DFT results

SG4 gives Ga4B2As3Sb3 [P3m1, #156] a Voigt–Reuss–Hill shear modulus of 30.19 GPa, a Young's modulus (Voigt–Reuss–Hill average) of 78.69 GPa, an elastic constant C11 of 95.40 GPa, an elastic constant C12 of 46.68 GPa and an elastic constant C13 of 43.93 GPa.
r2SCAN predicts that Pb3STeSe [C2/m, #12] has a Voigt–Reuss–Hill shear modulus of 26.93 GPa, a Young's modulus (Voigt–Reuss–Hill average) of 68.24 GPa, a max. Γ phonon freq. (computed cell) of 189.4 1/cm, a ΔH_mix relative to Pb3STe2 (P-3m1) and Pb3SSe2 (P-3m1) of 13.99 meV/atom, a ν (Hill average) of 0.267 and a v_L (polycrystal) of 3.279 km s⁻¹.
SevenNet-0 (machine-learned potential) gives NiAu2Zn3 [P4/mmm] (remark: doubtful: it relaxed to a cell whose proportions differ from the given one's by over 8%) a Voigt–Reuss–Hill shear modulus of 6.19 GPa, a Young's modulus (Voigt–Reuss–Hill average) of 18.26 GPa, an elastic constant C11 of 127.5 GPa, an elastic constant C12 of 116.7 GPa, an elastic constant C13 of 118.1 GPa and an elastic constant C33 of 131.2 GPa.
SevenNet-l3i5 (machine-learned potential) gives Mo3WS6 [Pm, #6] a Voigt–Reuss–Hill shear modulus of 40.10 GPa, a Young's modulus (Voigt–Reuss–Hill average) of 105.3 GPa, a max. Γ phonon freq. (computed cell) of 402.5 1/cm, a ΔH_mix relative to Mo2S3 (P21/m) and W2S3 (P21/m) of -0.711 meV/atom, a ν (Hill average) of 0.313 and a v_L (polycrystal) of 4.734 km s⁻¹.
PBEsol predicts that In4Ga4As5Sb3 [Amm2] has a Voigt–Reuss–Hill shear modulus of 28.15 GPa, a Young's modulus (Voigt–Reuss–Hill average) of 72.08 GPa, a ν (Hill average) of 0.280 and a Vickers hardness (empirical model) of 4.251 GPa.
PET-OMAD-S (machine-learned potential) predicts that Ta2MoZn2 [P4/mbm, #127] has a Voigt–Reuss–Hill shear modulus of 73.94 GPa, a Young's modulus (Voigt–Reuss–Hill average) of 197.4 GPa, an elastic constant C11 of 251.7 GPa, an elastic constant C12 of 185.9 GPa, an elastic constant C13 of 161.7 GPa and an elastic constant C33 of 268.5 GPa.
r2SCAN gives Sr4PSbICl [P2/m, #10] a Voigt–Reuss–Hill shear modulus of 15.18 GPa, a Young's modulus (Voigt–Reuss–Hill average) of 38.44 GPa, a ν (Hill average) of 0.266, a v_L (polycrystal) of 3.514 km s⁻¹, a polycrystalline transverse sound velocity of 1.983 km s⁻¹ and a θ_D^el of 199.2 K.
PET-OMat-S (machine-learned potential) predicts that InGa4P2N2Sb [Cm, #8] has a Voigt–Reuss–Hill shear modulus of 46.39 GPa, a Young's modulus (Voigt–Reuss–Hill average) of 116.7 GPa, a max. Γ phonon freq. (computed cell) of 541.2 1/cm, a ΔH_mix relative to InGa4P4Sb (Cm) and InGa4N4Sb (Cm) of 41.40 meV/atom, a ν (Hill average) of 0.258 and a Vickers hardness (empirical model) of 7.005 GPa.
PBEsol predicts that CaPdO3 [P6322] has a Voigt–Reuss–Hill shear modulus of 46.19 GPa, a Young's modulus (Voigt–Reuss–Hill average) of 121.0 GPa, an elastic constant C11 of 136.0 GPa, an elastic constant C12 of 74.29 GPa, an elastic constant C13 of 68.94 GPa and an elastic constant C33 of 304.1 GPa.
PET-OMat-S (machine-learned potential) predicts that Ba4V2Se5S3 [P1, #1] has a Voigt–Reuss–Hill shear modulus of 13.44 GPa, a Young's modulus (Voigt–Reuss–Hill average) of 34.53 GPa, a max. Γ phonon freq. (computed cell) of 419.8 1/cm, a ΔH_mix relative to Ba2VS4 (P21/m) and Ba2VSe4 (P21/m) of -8.254 meV/atom, a ν (Hill average) of 0.285 and a v_L (polycrystal) of 3.171 km s⁻¹.
MACE-MPA-0 (machine-learned potential) predicts that Sr3NiAg [C2/m, #12] has a Voigt–Reuss–Hill shear modulus of 9.56 GPa, a Young's modulus (Voigt–Reuss–Hill average) of 24.06 GPa, a ν (Hill average) of 0.259, a v_L (polycrystal) of 2.706 km s⁻¹, a polycrystalline transverse sound velocity of 1.543 km s⁻¹ and a θ_D^el of 155.3 K.
PET-OMAD-S (machine-learned potential) gives Mg4NbRh5 [P4/mmm] a Voigt–Reuss–Hill shear modulus of 47.18 GPa, a Young's modulus (Voigt–Reuss–Hill average) of 125.8 GPa, an elastic constant C11 of 148.1 GPa, an elastic constant C12 of 119.3 GPa, an elastic constant C13 of 104.1 GPa and an elastic constant C33 of 185.2 GPa.
PET-OMat-S (machine-learned potential) gives RhAu4 [I4/m, #87] a Voigt–Reuss–Hill shear modulus of 27.08 GPa, a Young's modulus (Voigt–Reuss–Hill average) of 76.69 GPa, an elastic constant C11 of 184.4 GPa, an elastic constant C12 of 133.2 GPa, an elastic constant C13 of 141.2 GPa and an elastic constant C33 of 172.9 GPa.
PET-MAD-S 1.6 (machine-learned potential) gives Ag3Cu7 [P4/mmm, #123] a Voigt–Reuss–Hill shear modulus of 29.20 GPa, a Young's modulus (Voigt–Reuss–Hill average) of 80.87 GPa, an elastic constant C11 of 145.9 GPa, an elastic constant C12 of 90.56 GPa, an elastic constant C13 of 115.2 GPa and an elastic constant C33 of 120.9 GPa.
PET-OMat-S (machine-learned potential) gives Cu2Fe2Co2Sn3Ge [Pmm2, #25] a Voigt–Reuss–Hill shear modulus of 62.43 GPa, a Young's modulus (Voigt–Reuss–Hill average) of 156.2 GPa, a max. Γ phonon freq. (computed cell) of 281.3 1/cm, a ΔH_mix relative to CuFeCoGe2 (Pmma) and CuFeCoSn2 (Pmma) of 19.28 meV/atom, a ν (Hill average) of 0.251 and a v_L (polycrystal) of 4.659 km s⁻¹.
MACE-MPA-0 (machine-learned potential) gives V3Co7 [C2/m, #12] a Voigt–Reuss–Hill shear modulus of 100.6 GPa, a Young's modulus (Voigt–Reuss–Hill average) of 260.4 GPa, a ν (Hill average) of 0.295, a v_L (polycrystal) of 6.402 km s⁻¹, a polycrystalline transverse sound velocity of 3.453 km s⁻¹ and a θ_D^el of 513.9 K.